Calculations on PtCu3 (Pm-3m) with r²SCAN yield a principal EFG component Vzz at the Pt site of 0.00 ×10²¹ V/m², a principal EFG component Vzz at the Cu site of 3.15 ×10²¹ V/m², a ηQ(Cu) of 0.00, an absolute value of the nuclear quadrupole coupling constant of copper of 16.8 MHz and a highest nuclear quadrupole resonance frequency of copper of 8.38 MHz.
With r2SCAN+rVV10, we obtain for AgAlSiSe4 (I-4) a stiffness matrix element C11 of 58.8 GPa, a stiffness matrix element C12 of 20.4 GPa, a stiffness matrix element C13 of 36.5 GPa, a stiffness matrix element C33 of 53.7 GPa, a stiffness matrix element C44 of 25.1 GPa and a stiffness matrix element C66 of 18.7 GPa.
Calculations on Sc3Ir2PdSn3 (P-62m) with r²SCAN yield a mean net atomic charge of Sc from Bader analysis of 1.60 e, a mean net atomic charge of Ir from Bader analysis of -1.80 e, a mean net atomic charge of Pd from Bader analysis of -1.09 e and a mean net atomic charge of Sn from Bader analysis of -0.03 e.
Calculations on tetragonal Hf₆ZnIn (No. 123) with r²SCAN yield an intensity reflection coefficient at 450 nm of 55 %, an intensity reflection coefficient at 550 nm of 62 %, an intensity reflection coefficient at 633 nm of 63 % and an intensity reflection coefficient at 650 nm of 62 %.